* ScTi2CuB5 [Cmcm]: r2SCAN volume 9.8 Å³ per atom
* NaHSe [Ama2]: HSE06 computed band gap E_g 3.69 eV